Cu2NiTi3S8 (space group R-3m, #166), (0001) biaxial strain, ε = -0.8%
functional: LDA
net spin moment: 0.00 μB per atom

Mn2NCl (space group P-4m2, #115)
functional: GGA-PBEsol
average DOS within approximately ±0.2 eV of the Fermi level: 0.665 states/eV per atom
⟨v_F⟩: 2.293 10⁵ m/s
spin polarization around the Fermi energy: -52.45 %